DFT results

r2SCAN with HSE06 band edges gives a film of HfPt3 on 6H-SiC (0001) (remark: this method failed its lab check) an electron Schottky barrier of 1.18 eV and a hole Schottky barrier of 1.73 eV.
r2SCAN with HSE06 band edges predicts that Cd on 6H-SiC(000-1) (remark: this method failed its lab check) has an electron Schottky barrier of 2.48 eV and a hole Schottky barrier of 0.43 eV.
r2SCAN+rVV10 predicts that a Fe3Al (111)/NbB2 (0001) stack has a work of separation of 4.34 J/m², a minimum distance across the interface d_min of 1.85 Å and a Φ(Fe3Al) − Φ(NbB2) of -2.62 eV.
r2SCAN+rVV10 predicts that a Dy (10-11)/CaTe (100) stack has a minimum distance across the interface d_min of 3.14 Å and an interface dipole (ID) of 0.52 eV.
r2SCAN with HSE06 band edges gives a film of TiGe2 on 6H-SiC (0001) (remark: this method failed its lab check) an electron Schottky barrier of 0.80 eV and a hole Schottky barrier of 2.11 eV.
r2SCAN+rVV10 with HSE06 band edges predicts that a film of FeP2 (101) on ZnGa2O4 (100) has a barrier height for holes going from FeP2 to ZnGa2O4 of 2.64 eV and a barrier height for electrons going from ZnGa2O4 to FeP2 of -0.17 eV.
r2SCAN with HSE06 band edges gives a film of Ir on CdZnTe2 (001) (remark: this method failed a lab check: a barrier's change between two contacts on one III–V crystal; this method failed a lab check: a barrier's change between two nitrides or other such compounds on Si or Ge) an electron Schottky barrier of 0.80 eV and a hole Schottky barrier of 0.68 eV.
r2SCAN+rVV10 with HSE06 band edges predicts that Pt (111) on top of PbO (001) has an electron Schottky barrier of 0.94 eV. As measured, Pt on PbO has a Schottky barrier for electrons of 0.95 eV (300 K).